{"compound": "Zr3In2Al", "space_group": "P4/mmm", "system": "neutral H interstitial, 24-atom cell, from the pure elements", "method": "r²SCAN", "energy of formation [eV]": -0.1}
{"compound": "GaAlNAs", "space_group": "No. 8", "system": "neutral Al_As (next to 1 Al and 3 Ga), 36 atoms per supercell, pure elements as reference", "method": "optB88-vdW", "remark": "doubtful: it includes the strain energy of another functional's geometry", "energy of formation [eV]": 1.3}
{"compound": "K2LiInAs2", "space_group": "Cmce", "system": "(110) surface, 4.9 Å film", "method": "PBEsol+D3(BJ)", "electron affinity (EA) [eV]": 2.3}
{"compound": "NiAl₂", "system": "(100)-oriented film, ~8 Å slab cut parallel to the {100} planes of the tetragonal parent structure", "method": "HSE", "calculated band gap Eg [eV]": 0.0}
{"compound": "platinum(II) sulfide", "space_group": "No. 84", "system": "Hf_Pt (site 1 of 3), substitution level 1/16", "method": "r2SCAN+SOC", "remark": "doubtful: it includes the strain energy of another functional's geometry", "energy of substitution [eV]": -1.5}
{"compound": "K2Pd3Te4", "space_group": "Fmmm", "system": "(001) surface, 6.7 Å film", "method": "mTASK", "calculated lowest direct band-gap energy E_dir [eV]": 1.435}
{"compound": "LaAu2ZnGa2", "space_group": "P-3m1", "method": "BLYP", "calculated band gap Eg [eV]": 0.0}
{"compound": "Sc₆Te₂Se", "space_group": "No. 12", "system": "neutral Seᵢ, 27-atom supercell", "method": "r²SCAN", "displacement d_max of the most displaced host atom [Å]": 0.494}